Calculations on cubic SrZn2In (space group F-43m) with LDA (VWN) yield a density of states within about 0.2 eV of the Fermi level of 0.364 states/eV per atom.

With r2SCAN+D3(BJ)-ATM+SOC, we obtain for tetragonal yttrium disilicide (-1.5% uniaxial strain along [100]) a density of states within about 0.2 eV of the Fermi level of 0.382 states/eV per atom, an energy relative to the unstrained cell of 0.542 meV/atom and a uniaxial stress, positive in tension of -0.614 GPa.

Calculations on cubic CuZn3Te4 (space group P-43m) (+2% biaxial strain in the (110) plane, other dimensions held) with LDA yield a density of states within about 0.2 eV of the Fermi level of 0.494 states/eV per atom, an energy relative to the unstrained cell of 8.439 meV/atom and a mean in-plane stress, positive in tension of 2.373 GPa.

With HISS, we obtain for trigonal Nb3Co2Cu (space group P-3m1) a density of states within about 0.2 eV of the Fermi level of 0.490 states/eV per atom.

Calculations on monoclinic In2HgTe2 (space group P21/m) with LDA yield a density of states within about 0.2 eV of the Fermi level of 0.375 states/eV per atom.

Calculations on BaSrCd2Zn2 (space group P-3m1) (on the lattice of BaSrAg2Zn2) with LDA (remark: doubtful) yield a density of states within about 0.2 eV of the Fermi level of 0.798 states/eV per atom.

With LDA, we obtain for cubic Ba2FeInO6 (space group Fm-3m) (remark: not the ground state) a density of states within about 0.2 eV of the Fermi level of 0.181 states/eV per atom, a spin polarisation near the Fermi level of -51.97 % and a largest spin moment on one atom of 2.448 μB.

With SCAN, we obtain for RuAl5 (space group Pmmm) a density of states within about 0.2 eV of the Fermi level of 0.385 states/eV per atom.